Simulation summary

With RPBE//rev-vdW-DF2, we obtain for the reaction TiF4* + SiCl3* → TiF3* + SiCl3F* on Si/Ti-terminated C54-TiSi2(131) (axes a < b < c) (remark: this method puts whole depositions too far uphill) a reaction energy for separately adsorbed reactants and products of 0.97 eV.